Calculated properties

| formula | system | theory | remark | lg θ_eq for molecular adsorption at 250 °C, with no reactions considered |
|---|---|---|---|---|
| amorphous SiO2 surface with an OH density of 4.1 nm⁻² | bis(ethylcyclopentadienyl)ruthenium adsorbed on a full inhibitor layer of (dimethylamino)dimethyl(3,3,3-trifluoropropyl)silane (bound by SiMe2(C2H4CF3)(NMe2) + H* → SiC5H10F3* + C2H7N; 2.1 per nm²), 1.45 nm² cell, gas at 10 Pa | transition-state theory on HSE06-D3(BJ)//r²SCAN+rVV10 | not checked against measurements; one patch of a glass that a learned potential made; the slab has a lower form; with estimated vibrations | -8.2 |
| bare Ru(0001) | tris(acetylacetonato)rhodium adsorbed, 1.57 nm² cell, gas at 10 Pa | transition-state theory on r²SCAN+rVV10 | crowded by its periodic images; the adsorbed molecule has a nearly broken bond | 0.0 |
| clean W(110) | tricarbonyl(cycloheptatriene)molybdenum adsorbed on a full inhibitor layer of ethanol (bound by EtOH → C2H5O* + ½ H2; 6.7 per nm²), 1.48 nm² cell, gas at 10 Pa | transition-state theory on r²SCAN+rVV10 | not checked against measurements; with estimated vibrations | -8.9 |
| TiN(111) terminated by a full O overlayer where the next N plane would sit, with one H per three O | methoxo(methyl)bis(methylcyclopentadienyl)hafnium adsorbed, 1.62 nm² cell, gas at 10 Pa | transition-state theory on rev-vdW-DF2//r²SCAN+rVV10 | not checked against measurements | -6.0 |